Computed values

## PtIn6 in P4/mmm, Pd_Pt, 1 out of 4
r2SCAN results
density of states within about 0.4 eV of the Fermi level: 0.445 states/eV per atom